Computed values

Q: What does r2SCAN on HSE06 geometries give for a silver-on-indium substitution in bixbyite In$_2$O$_3$ (charge -1, spin 1/2, on the In site with 6 O at a mean 2.19 Å, about C2 symmetry, nucleus: In with 6 O at 2.15 to 2.19 Å, 3.75 Å from the atom with the most spin, mean of 2 alike)?
A: The quadrupole coupling eQVzz/h of ¹¹⁵In is 154 MHz and the net spin on the atom (in its Voronoi cell) is 0.001 electrons.